Within HSE, a nanosheet of scacchite (manganese chloride) in R-3m, no. 166 (3 layers) (remark: not the ground state; doubtful: the step to a band edge, which was taken from another method's bands, may not hold here) is found to have a calculated band gap of 4.51 eV.
Within GGA-PBE, the (11-20) surface of ordered In0.5Al0.5Bi in R-3m, no. 166 (8.5 Å film) is found to have a surface energy of 0.33 J/m2.
P substituting for S (P_S) (site 2 of 3) in a sheet of W2MoS3Se3 (1 in 9) was studied in GGA-PBEsol (remark: doubtful), where its work function equals 5.40 eV.
As measured, Cu2MnSn (Heusler, Fm-3m) has an ordered moment of 4.1 μB (for Mn). Within GGA-PBE, Cu2MnSn in Ama2, no. 40 (remark: not the ground state) is found to have a density of states within about 0.2 eV of the Fermi level of 0.680 states/eV per atom, a spin polarisation near the Fermi level of -33.47 % and a largest spin moment on one atom of 2.889 μB.
Within GGA-PBEsol, Bi substituting for W (Bi_W) in NbW2CN2 in P-6m2, no. 187 (under -2.4% of biaxial strain in the (0001) plane (on the ordered crystal's own axes), 1 in 8) is found to have a density of states within about 0.4 eV of the Fermi level of 0.296 states/eV per atom.
Within optB88-vdW, the (110) surface of Ti2AgIn in P4mm, no. 99 (4.6 Å film) is found to have a density of states within about 0.2 eV of the Fermi level of 1.456 states/eV per atom.
ZrSi2O6 in C222, no. 21 was studied in HSE03, where its calculated band gap equals 6.45 eV.
vacancy-ordered double perovskite Cs2PtCl6 in Fm-3m was studied in GGA-PBEsol, where its static dielectric constant equals 5.7.